Formula; Case; Functional; Remark; Initial-state In 1s core-level binding energy shift relative to the In average in the defect-free film [eV]; Initial-state ΔBE(In 1s) vs. the same atom without the defect [eV]
low-density amorphous structure of InGaZnO4 at 4.75 grams per cubic centimetre; "In atom (bonded to 4 O and 1 H; to 4 O without the defect; 2.12 Å from the defect) at interstitial H (charge -1; as H on metal; nearest metals Zn at 1.7 Å, In at 2.1 Å, Zn at 2.9 Å, In at 2.9 Å and Ga at 3.3 Å)"; DFT-r2SCAN; "not checked against measurements; a learned potential made the glass; usually not the lowest form at this charge; without the cell's charged background, about 0.2 eV higher per unit of positive charge; with the core hole its sign may differ"; 0.14; -0.30